formula & theory & remark & result \\
\hline
Al26.8Hf11O62.2 glass & r2SCAN & a learned potential made the glass & static relative permittivity ε_r 12.3 \\
Si23.4Zn9.3Al4.5O62.8 glass & r²SCAN with HSE06's shift & a learned potential made the glass & computed Tauc gap 4.73 eV; index of refraction at 633 nm 1.568 \\